compound	symmetry	functional	remark	result
Li7CrN4	P-43m	r²SCAN	-	largest atomic moment 0.86 μB; magnetisation 0.11 T; size of the spin polarisation at Fermi level 100 %; lead of parallel spins over the best other order 39 meV per magnetic atom
Ba1 Cu1 F7 La1	P-1	r²SCAN	the magnetic order is undecided	largest atomic moment 0.77 μB; magnetisation 0.00 T; lead of parallel spins over the best other order -0.3 meV per magnetic atom
Cr2 Ni2 Se5	C2/c	r2SCAN+rVV10	-	largest atomic moment 2.80 μB; magnetisation 0.00 T; lead of parallel spins over the best other order -85 meV per magnetic atom
B2 Mn2 Y1	I4/mmm	r²SCAN	-	largest atomic moment 2.94 μB; magnetisation 0.00 T; size of the spin polarisation at Fermi level 0.00 %; lead of parallel spins over the best other order -69 meV per magnetic atom
Mn2 S5 Si1 Zn1	Pmn21	r2SCAN+rVV10	-	largest atomic moment 4.34 μB; magnetisation 0.00 T; lead of parallel spins over the best other order -67 meV per magnetic atom
La3 O4	P-3m1	r²SCAN	-	largest atomic moment 0.13 μB; magnetisation 0.01 T; size of the spin polarisation at Fermi level 26 %
Fe1 Hf1 Ni1 O5	P-1	r2SCAN+U	-	largest atomic moment 3.83 μB; magnetisation 0.00 T; lead of parallel spins over the best other order -72.1 meV per magnetic atom
B2 Fe2 Li1 Ni2 O10 Sc1	Pbam	r2SCAN+U	-	largest atomic moment 3.95 μB; magnetisation 0.00 T; lead of parallel spins over the best other order -14.9 meV per magnetic atom
CoFeTe2	Pc	r²SCAN	-	largest atomic moment 3.19 μB; magnetisation 0.00 T; lead of parallel spins over the best other order -133 meV per magnetic atom
C2 Cu4 Mn1 S2	P-1	r2SCAN+rVV10	-	largest atomic moment 4.14 μB; magnetisation 0.00 T; size of the spin polarisation at Fermi level 0.00 %; lead of parallel spins over the best other order -160 meV per magnetic atom
Co3Ni	Pm-3n	r²SCAN	-	largest atomic moment 1.98 μB; magnetisation 1.65 T; size of the spin polarisation at Fermi level 74 %; lead of parallel spins over the best other order 161 meV per magnetic atom
Se6 Ta1 V2 Zr1	P21	r2SCAN+rVV10	-	largest atomic moment 2.21 μB; magnetisation 0.00 T; size of the spin polarisation at Fermi level 0.00 %; lead of parallel spins over the best other order -42 meV per magnetic atom
Gd2 La6 O11	P63mc	r²SCAN	-	largest atomic moment 6.93 μB; magnetisation 0.00 T; lead of parallel spins over the best other order -40.4 meV per magnetic atom
CrTcOF5	P2/c	r2SCAN+U	-	largest atomic moment 2.40 μB; magnetisation 0.00 T; lead of parallel spins over the best other order -144 meV per magnetic atom
Co1 Cr2 Sc1	P4mm	r²SCAN	-	largest atomic moment 3.08 μB; magnetisation 0.00 T; size of the spin polarisation at Fermi level 0.00 %
Ag1 Pd6 V1	Fm-3m	r²SCAN	-	largest atomic moment 2.08 μB; magnetisation 0.16 T; size of the spin polarisation at Fermi level 49 %; lead of parallel spins over the best other order 11 meV per magnetic atom